DFT results

Cl-terminated Si(111) (initially one Cl per surface Si) with 0.9 Cl atoms per nm² replaced by F, recoil ejection of F from the surface, single trajectory, F bonded to 1 surface Si atom and 0.46 Å lower than the highest atom, given 6.7 eV of kinetic energy along the outward normal, 1.15 nm² supercell, T = 0 K
functional: r2SCAN molecular dynamics
normal translational energy E_n of F at time 6.87 fs: 4.95 eV
normal translational energy E_n of F at time 15.3 fs: 3.02 eV
normal translational energy E_n of F at time 24.22 fs: 1.88 eV
normal translational energy E_n of F at time 37.98 fs: 1.15 eV
normal translational energy E_n of F at time 55.1 fs: 0.81 eV
normal translational energy E_n of F at time 71.22 fs: 0.69 eV

initially clean MgO(100) in which O is replaced by 2 F, 0.7 per square nanometre, recoil ejection of F from the surface, 15.3 eV F recoil perpendicular to and away from the surface, site 1.86 Å below the outermost atom, 5 F–Mg surface bonds, cell area 1.41 nm², 0 K, one run
functional: r2SCAN molecular dynamics
normal translational energy E_n of F at time 40.03 fs: 3.85 eV
normal translational energy E_n of F at time 48.05 fs: 3.26 eV
normal translational energy E_n of F at time 57.7 fs: 2.84 eV